First-principles data

| compound | case | theory | remark | result |
|---|---|---|---|---|
| SiO$_2$ (amorphous, OH surface density 4.1/nm²) | etch step (*O)3SiF + CHF3(g) → (*O)2SiF2 + *OCHF2 (CHF3 breaking the Si-O back bond), central Si with r(Si–F) = 1.58 Å and r(Si–O) = 1.60, 1.61, 1.63 Å before reaction, scissile bond 1.63 Å, A$_{cell}$ = 1.45 nm² | r2SCAN+rVV10 | one patch of a glass that a learned potential made; one site of one small amorphous model; the reference surface relaxed to a lower form; the saddle may be that of another motion; the surface is metastable, as it has a lower form | zero-point correction to the activation barrier (from the adsorbed state) -0.10 eV; zero-point correction to the transition-state energy (relative to the separated reactants) -0.07 eV |
| otherwise clean Si(001)-(2×1) with rebonded SB step edges | reaction H* + H* → H2(g) (recombinative desorption) at the two atoms of the upper terrace's last dimer (Ge-H and Ge-H), 4.73 nm² surface cell | r2SCAN+rVV10 | the steps were kept buckled, though a level form with spins is lower in some methods | zero-point correction to the activation barrier -0.13 eV |
| mono-H-terminated Si(111), one H per top-layer Si | etch step (*Si)GeHF2 → *SiF + GeHF(g) (GeHF leaving), 1.15 nm² surface cell | r2SCAN+rVV10 | - | zero-point correction to the activation barrier -0.05 eV; zero-point correction to the reaction energy (to the separated products) -0.08 eV |
| otherwise clean Si(001)-2×1 with one C atom substituted at the nearest equivalent top-layer site that is not bonded to the site | reaction SiH2* → SiH* + H* (decomposition of an adsorbed fragment; the group's H moves to a surface Si atom that is bonded to its site) bridging neighbouring atoms of two dimers in one row (Si and Si), 2.36 nm² surface cell | r2SCAN+rVV10 | - | zero-point correction to the activation barrier -0.08 eV |